First-principles data

HSE06 hybrid DFT gives interstitial N in zinc orthostannate (Zn2SnO4) in P4_122, No. 91 a nearest-neighbor N-O distance (charge state +3) of 1.23 Å, a nearest-neighbor N-O distance (charge state +2) of 1.31 Å, a nearest-neighbor N-O distance (charge state +1) of 1.21 Å and a nearest-neighbor N-O distance (charge state 0) of 1.32 Å.